First-principles data

r²SCAN run on Mg2CuAl (#194) finished: bulk modulus = 68 GPa
r²SCAN run on CaCo2Si2 (#139) finished: bulk modulus = 120 GPa
r²SCAN run on TaNbInC (#164) finished: bulk modulus = 179 GPa
r²SCAN run on Pt3Cu5 (#65) finished: bulk modulus = 202 GPa
r²SCAN run on NaMgRhH6 (#216) finished: bulk modulus = 54 GPa
r²SCAN run on RhPtGa3 (#71) finished: bulk modulus = 155 GPa
r²SCAN run on Tb3Ag3Ga8 (#71) finished: bulk modulus = 90 GPa
r²SCAN run on Bi3HfNbO9 (#4) finished: bulk modulus = 71 GPa
r²SCAN run on Ca2CuSn2 (#12) finished: bulk modulus = 52 GPa
r²SCAN run on CaMnRuGe2 (#119) finished: bulk modulus = 96 GPa
r2SCAN+U run on TiVO4 (#31) finished: bulk modulus = 174 GPa
r2SCAN+U run on Ca3MgFe2(CO3)6 (P-1) finished: bulk modulus = 100 GPa
r²SCAN run on SnSi2O6 (C2/c) finished: bulk modulus = 109 GPa
r²SCAN run on NdAu3Al7 (#167) finished: bulk modulus = 111 GPa
r²SCAN run on HfSb2 (Pnnm) finished: bulk modulus = 89 GPa
r²SCAN run on Zr3Ni6Ga2 (#229) finished: bulk modulus = 162 GPa
r²SCAN run on Y2Ni3CuSi4 (P-4m2) finished: bulk modulus = 145 GPa
r²SCAN run on LaCo6Sn6 (#191) finished: bulk modulus = 108 GPa
r2SCAN+rVV10 run on C20H12Cd3N2O12 (#2) finished: bulk modulus = 38 GPa
r²SCAN run on CaNi2SiP (P4/nmm) finished: bulk modulus = 131 GPa
r2SCAN+U run on Ni3O4 (C2/m) finished: bulk modulus = 164 GPa
r²SCAN run on Sc4PdInAl2 (R-3m) finished: bulk modulus = 87 GPa
r²SCAN run on CaAl12 (#139) finished: bulk modulus = 78 GPa
r²SCAN run on Pd3CuIn2 (P4/mmm) finished: bulk modulus = 145 GPa
r2SCAN+rVV10 run on ZnAl2Te2Se2 (P1) finished: bulk modulus = 42 GPa
r2SCAN+rVV10 run on AgInSeS (Cc) finished: bulk modulus = 52 GPa
r2SCAN+rVV10 run on Al2SbSe4 (#126) finished: bulk modulus = 27 GPa
r²SCAN run on HfGaAl (Cmmm) finished: bulk modulus = 115 GPa
r2SCAN+rVV10 run on Pt2InTe3 (#164) finished: bulk modulus = 56 GPa
r²SCAN run on BiRhO3 (Pnma) finished: bulk modulus = 194 GPa
r2SCAN+U+rVV10 run on Co5MnO12 (#12) finished: bulk modulus = 80 GPa
r²SCAN run on Sc4Pd3Ge (#166) finished: bulk modulus = 112 GPa